Simulation summary

Task: estimate the r2SCAN+rVV10 result for double perovskite La2FeCoO6 (space group R-3).
Answer: heat of formation -2.76 eV/atom

Q: What does r2SCAN+SOC give for Ca2Pd3Cu (space group R-3m)?
A: The heat of formation is -0.63 eV/atom.